Simulation summary

With hybrid DFT (HSE06), we obtain for the (10-10) surface of In3P2As [P63mc] (7.3 Å film) a surface energy of 0.5 J/m2.
With hybrid DFT (HSE06), we obtain for the (100) surface of WFePt2 [I4/mmm] (7.5 Å film) (remark: doubtful: it includes the strain energy of another functional's geometry) a surface energy of 2.5 J/m2.
With DFT (LDA), we obtain for the YFeCrSi2 (100) surface [I-4m2] (d_slab = 7.7 Å) (remark: doubtful: it includes the strain energy of another functional's geometry) a surface energy of 2.4 J/m2.
Calculations on a (100) slab of Cu2GeS3 (copper germanium sulfide) [Cmc21] (d_slab = 11.0 Å) with SevenNet-0 (machine-learned potential) yield a surface energy of 0.2 J/m2.
With WC, we obtain for the Pd5Ni (101) surface [P4/mmm] (d_slab = 7.9 Å) (remark: doubtful: it includes the strain energy of another functional's geometry) a surface energy of 2.1 J/m2.
Calculations on the Ni2AuInSb (11-20) surface [P3m1] (d_slab = 4.2 Å) with DFT (r2SCAN) yield a surface energy of 1.0 J/m2.
With PET-OMAD-S (machine-learned potential), we obtain for the Ba2AgIn2 (010) surface [C2/m] (d_slab = 7.8 Å) a surface energy of 0.5 J/m2.
Calculations on the U2Co2Sn (100) surface [P4/mbm] (d_slab = 3.6 Å) with DFT (r2SCAN) (remark: doubtful: it includes the strain energy of another functional's geometry) yield a surface energy of 1.5 J/m2.